With hybrid DFT (HSE06), we obtain for Pb6Se5Te in P-3m1 a theoretical direct band gap of 0.862 eV. Calculations on Sn2HfSiO6 in R3 with HSE12 yield a theoretical direct band gap of 4.446 eV. With DFT (PBEsol), we obtain for La2O2S in P-3m1 (on the lattice of Pr2O2S) a theoretical direct band gap of 3.372 eV. Calculations on ordered Hg0.5Zn0.5Se in Cm (+1.5% uniaxial strain along [11-20]) with BEEF-vdW (remark: doubtful: the gap is so narrow that the bands may be crossed or inverted) yield a theoretical direct band gap of 0.048 eV. With DFT (PBEsol), we obtain for orthorhombic perovskite BiInO3 in Pna2_1 (+1.6% uniaxial strain along [010]) a theoretical direct band gap of 2.889 eV. Calculations on NaHSe in P2_1/m with DD-PBE0 yield a theoretical direct band gap of 4.362 eV. Calculations on C2H6N10O2 in P-1 (at 2 GPa) with vdW-DF3-opt2 yield a theoretical direct band gap of 3.034 eV. With r²SCAN+D4, we obtain for In4Te2SeS in R3m (+2.25% biaxial strain in the (0001) plane, other dimensions held) a theoretical direct band gap of 0.426 eV. With vdW-DF-C09, we obtain for Na3NbS2Se2 in Cmm2 (on the lattice of Ag3NbS2Se2) a theoretical direct band gap of 2.339 eV. Calculations on Sn4H8N2S2 in C2/c with r²SCAN+rVV10+SOC yield a theoretical direct band gap of 1.954 eV. Calculations on La2AsPO8 in I-4 (-1% uniaxial strain along [100]) with hybrid DFT (HSE06) yield a theoretical direct band gap of 6.570 eV, a ΔE vs. the undeformed cell of 0.501 meV per atom and a uniaxial normal stress (compression negative) of -1.024 GPa. With HSE06+D3, we obtain for SnTeS4 in P2/m a theoretical direct band gap of 1.690 eV. With DFT-LDA, we obtain for GaAl5P6 in P31m (+0.5% uniaxial strain along [11-20]) a theoretical direct band gap of 2.012 eV. With DFT (r2SCAN), we obtain for Hg2Zn5S7 in I-4m2 a theoretical direct band gap of 1.139 eV. Calculations on Al3PAs2 in I-4m2 with MN15 yield a theoretical direct band gap of 3.805 eV. With CAM-B3LYP, we obtain for ScNi2TaO6 in R3 a theoretical direct band gap of 7.989 eV, a G_Hill of 91.08 GPa, a Young's modulus (Voigt–Reuss–Hill average) of 236.8 GPa, a single-crystal elastic constant C11 of 323.1 GPa, a single-crystal elastic constant C12 of 145.1 GPa and a single-crystal elastic constant C13 of 134.6 GPa.